First-principles data

At the DFT-HSE06 level, the point defect N_O (next to 1 Ti) in ordered Hf0.5Ti0.5O2 (P2_1/m) (substitution level 1/32) (remark: doubtful) shows a calculated largest spacing between adjacent energy levels near the Fermi level of 2.417 eV. In the lab, Hf0.5Ti0.5O2 (orthorhombic, Pbcn) shows an optical gap of 3.42 eV (film, as deposited, indirect allowed transition, XPS Hf:Ti 0.48:0.52, optical absorption). According to DFT-PBEsol, Cs4SnTe4 (P-43m) has an electron effective mass m* of 1.05 m_e. According to SevenNet-0 (machine-learned potential), the point defect Cl_O (next to 2 Si and 1 Zn) in zinc metasilicate (ZnSiO3) (C2/m) (substitution level 1/18) has an energy of substitution of 3.05 eV. At the DFT-PBE level, a (100)-oriented TiVO4 surface (Pmn2_1) (d_slab = 5.8 Å) shows a surface energy per unit area of 0.88 J/m². At the vdW-DF level, the (11-20) surface of ferroelectric LiTaO3 (R3c) (10.4 Å film) shows an EA of 3.31 eV. At the PET-OMat-S (machine-learned potential) level, In3Al2GaP3As3 (P31m) shows a Voigt–Reuss–Hill shear modulus of 32.31 GPa, a VRH-averaged elastic modulus E of 82.24 GPa, a max. Γ phonon freq. (computed cell) of 357.4 1/cm, a mixing enthalpy with respect to P3m1 InGaPAs and P3m1 InAlPAs of 0.507 meV per atom, a Poisson's ratio νH in the Hill approximation of 0.273 and a Vickers hardness HV from an empirical formula of 4.878 GPa. At the PET-MAD-S 1.6 (machine-learned potential) level, Ga2BSb3 (Cc) shows a formation energy from the elements of 0.01 eV atom⁻¹. According to DFT-r2SCAN, a neutral N vacancy in Li2MnN2 (P-3m1) (45-atom cell) has a total spin moment per cell of 28 μ_B and a largest atomic spin magnetic moment of 2.941 μ_B.